DFT results

r2SCAN-L run on Mg3YLu2Ir2Au (space group Amm2) (remark: doubtful: it includes the strain energy of another functional's geometry) finished: enthalpy of mixing ΔH_mix from the P-62m end members Mg3Y3Ir2Au and Mg3Lu3Ir2Au = 0.434 meV per atom